First-principles data

compound; space group; theory; remark; B/G; longitudinal wave speed cL [km s⁻¹]; S-wave velocity VS [km s⁻¹]; vm [km s⁻¹]; Debye temperature θD [K]; κ_min [W m⁻¹ K⁻¹]
ScTiRh4Al2; P4/mmm; r2SCAN; metallic, and in good metals electrons carry most of the heat; 2.82; 5.98; 2.94; 3.30; 404; 1.1
SrMg6Sn2; P4/mmm; r2SCAN; metallic, and in good metals electrons carry most of the heat; 1.62; 4.69; 2.73; 3.03; 305; 0.65
BaSrYSbO6; F-43m; r2SCAN; -; 2.04; 6.24; 3.40; 3.79; 461; 1.2
Ba2Mg12Ga7; P-3; r2SCAN; metallic, and in good metals electrons carry most of the heat; 3.52; 4.07; 1.85; 2.08; 217; 0.53
Rb4ZnSb2; R-3m; r²SCAN+rVV10; -; 2.55; 2.45; 1.24; 1.39; 115; 0.21
Mg4RhPt; C2/m; r2SCAN; metallic, and in good metals electrons carry most of the heat; 1.67; 4.47; 2.58; 2.86; 330; 0.80
Fe12O13; P1; r²SCAN+U; -; 2.41; 6.69; 3.46; 3.87; 527; 1.6
Ag2ScInO4; P-3m1; r2SCAN; -; 3.74; 5.29; 2.35; 2.65; 325; 0.94